Simulation summary

[r2SCAN+D4] GeSe (space group Cmcm): share of the heat-carrying phonons' scattering that is by four-phonon collisions at 300 K by the Boltzmann equation in r2SCAN = 27.6 %, free path beyond which half of the heat is carried at 300 K by the Boltzmann equation in r2SCAN = 18.1 nm, rise in the lattice thermal conductivity in r2SCAN with dispersion forces at 300 K with one isotope of each element = 3.6 %